Calculated properties

silicon, Al–Al complex (Al$_{\mathrm{Si}}$–Al$_{\mathrm{Si}}$), charge -1, spin 1/2, about D3d symmetry, nucleus: Si with 4 Si at 2.36 Å, 4.37 Å from the atom with the most spin, mean of 6 alike / r²SCAN on HSE06 geometries (remark: the isotropic part lacks core polarization) / isotropic ²⁹Si hyperfine coupling a: 1.47 MHz / axial ²⁹Si hyperfine coupling b (A∥ = a + 2b): -0.21 MHz